DFT results

Li₃Ag₃PAs in P3m1, trigonal, at 20 GPa / PBEsol / electronic DOS in a window of about ±0.2 eV centered on the Fermi energy 0.085 states/eV per atom
Co2PtNi in Cmmm / LDA / electronic DOS in a window of about ±0.2 eV centered on the Fermi energy 1.136 states/eV per atom / average Fermi velocity 3.199 10⁵ m/s / spin polarization near the Fermi level -66.95 % / highest spin moment of any atom 1.715 μB